Computed values

Sn₂TiZr₂Se₁₀ (P3m1) / HSE06+D3 / lattice parameter along the a axis 3.750 Å / unit cell dimension c 31.46 Å / mass density 5.449 g/cm3 / mean distance to the closest neighbouring atom 2.662 Å / minimum first-shell distance around Ti 2.590 Å / largest Ti–ligand distance in the first coordination shell 2.591 Å
Pd₂Si (P6₃/mmc) / DFT-r2SCAN / lattice parameter along the a axis 4.164 Å / unit cell dimension c 5.654 Å / mass density 9.424 g/cm3 / mean distance to the closest neighbouring atom 2.532 Å [expt.: Pd2Si (P-62m): density 9.59 g/cm³]
PdPtMoSi₃ (P4mm), at 20 GPa / DFT-r2SCAN / lattice parameter along the a axis 3.031 Å / unit cell dimension c 8.421 Å / mass density 10.34 g/cm3 / mean distance to the closest neighbouring atom 2.524 Å / mean Mo-site bond distance (CN = 8) 2.513 Å
AuCdF₅ (P1̄), -1.5% biaxial strain in the (001) plane / DFT-HSE06 / lattice parameter along the a axis 4.140 Å / cell parameter along the b axis 5.209 Å / unit cell dimension c 5.963 Å / mass density 5.565 g/cm3 / mean distance to the closest neighbouring atom 1.962 Å / minimum first-shell distance around Au 1.916 Å
Sn4PbHgSe6 (C2/m) / DFT-r2SCAN / lattice parameter along the a axis 7.323 Å / cell parameter along the b axis 12.76 Å / unit cell dimension c 7.345 Å / mass density 6.951 g/cm3 / mean distance to the closest neighbouring atom 2.969 Å / ∠(a, c) of the conventional cell 109.3 degrees
In2BSbAs2 (Imm2) / DFT-r2SCAN / lattice parameter along the a axis 4.038 Å / cell parameter along the b axis 4.072 Å / unit cell dimension c 18.22 Å / mass density 5.676 g/cm3 / mean distance to the closest neighbouring atom 2.460 Å / minimum first-shell distance around As 2.300 Å
CSe₂ (Cmce), at 4 GPa / r2SCAN+D3(BJ) / lattice parameter along the a axis 5.839 Å / cell parameter along the b axis 5.313 Å / unit cell dimension c 8.642 Å / mass density 4.211 g/cm3 / mean distance to the closest neighbouring atom 1.690 Å / first-shell ⟨d⟩ at the Se site 1.690 Å
NiAg₈ (I4/mmm), +1.5% biaxial strain in the (001) plane / DFT-r2SCAN / lattice parameter along the a axis 8.742 Å / unit cell dimension c 3.909 Å / mass density 10.25 g/cm3 / mean distance to the closest neighbouring atom 2.804 Å / minimum first-shell distance around Ag 2.791 Å / largest Ag–ligand distance in the first coordination shell 2.990 Å
MoLiPO (Pmma), +2.4% biaxial strain in the (100) plane / DFT-r2SCAN / lattice parameter along the a axis 5.788 Å / cell parameter along the b axis 3.180 Å / unit cell dimension c 6.435 Å / mass density 4.202 g/cm3 / mean distance to the closest neighbouring atom 2.079 Å / minimum first-shell distance around P 2.523 Å
Al₃Ga₅Te₃Se₅ (P3m1), at 2 GPa / HSE06+D3 / lattice parameter along the a axis 3.828 Å / unit cell dimension c 32.08 Å / mass density 4.924 g/cm3 / mean distance to the closest neighbouring atom 2.480 Å / minimum first-shell distance around Te 2.591 Å / largest Te–ligand distance in the first coordination shell 2.593 Å
GaSb₃S₃Te₃ (Pm), -1.5% uniaxial strain along [010] / r2SCAN+D3(BJ) / lattice parameter along the a axis 6.994 Å / cell parameter along the b axis 3.878 Å / unit cell dimension c 10.37 Å / mass density 5.550 g/cm3 / mean distance to the closest neighbouring atom 2.680 Å / minimum first-shell distance around Te 2.672 Å
NiHfGe₂ (Pmn2₁) / DFT-r2SCAN / lattice parameter along the a axis 3.881 Å / cell parameter along the b axis 6.069 Å / unit cell dimension c 5.439 Å / mass density 9.915 g/cm3 / mean distance to the closest neighbouring atom 2.465 Å / minimum first-shell distance around Ge 2.384 Å
Ag3Al5 (Pmmm) / DFT-r2SCAN / lattice parameter along the a axis 4.012 Å / cell parameter along the b axis 4.050 Å / unit cell dimension c 8.142 Å / mass density 5.755 g/cm3 / mean distance to the closest neighbouring atom 2.847 Å
V5Pd (C2/m), -1.5% biaxial strain in the (001) plane / DFT-r2SCAN / lattice parameter along the a axis 9.282 Å / cell parameter along the b axis 2.997 Å / unit cell dimension c 5.997 Å / mass density 7.556 g/cm3 / mean distance to the closest neighbouring atom 2.541 Å / minimum first-shell distance around Pd 2.637 Å
Co₅WTa₂ (Pmmm) / DFT-r2SCAN / lattice parameter along the a axis 3.620 Å / cell parameter along the b axis 3.650 Å / unit cell dimension c 7.600 Å / mass density 13.90 g/cm3 / mean distance to the closest neighbouring atom 2.548 Å / minimum first-shell distance around Co 2.526 Å
Sn3Si2 (R3m) / DFT-r2SCAN / lattice parameter along the a axis 4.332 Å / unit cell dimension c 53.01 Å / mass density 4.769 g/cm3 / mean distance to the closest neighbouring atom 2.575 Å / minimum first-shell distance around Sn 2.590 Å / largest Sn–ligand distance in the first coordination shell 2.845 Å
PtSnZrSe₆ (P3m1) / HSE06+D3 / lattice parameter along the a axis 3.757 Å / unit cell dimension c 18.02 Å / mass density 6.625 g/cm3 / mean distance to the closest neighbouring atom 2.624 Å / minimum first-shell distance around Se 2.508 Å / largest Se–ligand distance in the first coordination shell 2.685 Å
Ga₇N₂As₃Sb₂ (R3m), at 1 GPa / DFT-r2SCAN / lattice parameter along the a axis 3.860 Å / unit cell dimension c 67.43 Å / mass density 5.635 g/cm3 / mean distance to the closest neighbouring atom 2.270 Å / minimum first-shell distance around N 1.929 Å / largest N–ligand distance in the first coordination shell 1.943 Å
CoFe₂Cu₃ (Pm), at 2 GPa / DFT-PBEsol / lattice parameter along the a axis 2.439 Å / cell parameter along the b axis 4.107 Å / unit cell dimension c 6.716 Å / mass density 8.993 g/cm3 / mean distance to the closest neighbouring atom 2.433 Å / minimum first-shell distance around Fe 2.425 Å
CoCr (Pnma), at 5 GPa / DFT-r2SCAN / lattice parameter along the a axis 4.270 Å / cell parameter along the b axis 3.935 Å / unit cell dimension c 4.935 Å / mass density 8.887 g/cm3 / mean distance to the closest neighbouring atom 2.401 Å / minimum first-shell distance around Cr 2.401 Å
BeNaKGeCl₆ (R3) / DFT-HSE06 / lattice parameter along the a axis 6.815 Å / unit cell dimension c 21.95 Å / mass density 2.011 g/cm3 / mean distance to the closest neighbouring atom 2.312 Å / minimum first-shell distance around Na 2.868 Å / largest Na–ligand distance in the first coordination shell 2.941 Å
PtBaN (P4₂/mmc) / DFT-r2SCAN / lattice parameter along the a axis 3.862 Å / unit cell dimension c 8.434 Å / mass density 9.148 g/cm3 / mean distance to the closest neighbouring atom 2.240 Å / minimum first-shell distance around N 1.931 Å / largest N–ligand distance in the first coordination shell 1.931 Å
Si₅Ge₆C (P3m1), +0.75% uniaxial strain along [0001] / DFT-r2SCAN / lattice parameter along the a axis 3.824 Å / unit cell dimension c 18.92 Å / mass density 4.075 g/cm3 / mean distance to the closest neighbouring atom 2.299 Å / minimum first-shell distance around C 2.011 Å / largest C–ligand distance in the first coordination shell 2.011 Å
Zr₃PtS₆Se₂ (R3̄m), +1.6% uniaxial strain along [0001] / DFT-HSE06 / lattice parameter along the a axis 7.475 Å / unit cell dimension c 17.52 Å / mass density 4.813 g/cm3 / mean distance to the closest neighbouring atom 2.504 Å / minimum first-shell distance around Se 2.679 Å / largest Se–ligand distance in the first coordination shell 2.679 Å